At the r²SCAN on HSE06 geometries level, gold at an interstitial site in alpha-Al<sub>2</sub>O<sub>3</sub> in R-3c (charge 0, spin 1/2, about C1 symmetry, nucleus: O with 4 Al at 1.84 to 2.10 Å, 2.68 Å from the atom with the most spin) (remark: this charge is never the stable one) shows a ¹⁷O quadrupole coupling constant of 2.06 MHz and a spin density integrated over the atom's Voronoi cell of 0.029 electrons.